Simulation summary

Within r²SCAN, neutral Al on the Cd site in Al6 Cd4 O12 S1 (I4̄3m, cubic) (calculated in a cell of 46 atoms) is found to have a mean radial shift ⟨Δr⟩ of the defect's first neighbours (negative if inward) of -0.223 Å and a displacement d_max of the most displaced host atom of 0.522 Å.

the C4 Ti2 V1 W1 (112̄0) surface (R3m, rhombohedral) (6.0-Å-thick slab) was studied in GGA-PBEsol, where its E_vac − E_F equals 4.18 eV.

Within HSE, an Ir atom occupying a Si lattice site in thortveitite-type scandium pyrosilicate (1/8 substitution) is found to have a ΔE_sub of 8.86 eV.

Neutral Al on the Cu site in Al2 Cu1 Pt1 Ru2 (Cmmm, orthorhombic) (vs. pure elements, 24 atoms/cell) was studied in GGA-PBEsol, where its formation energy equals -2.46 eV.